Simulation summary

r2SCAN predicts that Cl impurity at the fcc-Cu Σ13(510)[001] STGB (Cu substitutional site, 1.5 Å off the boundary plane, 1 solute/0.98 nm²) (remark: this method missed its lab check; the solute relaxes over 1 Å off that site) has a segregation energy relative to a substitutional site in bulk Cu (negative = favorable segregation) of -1.09 eV.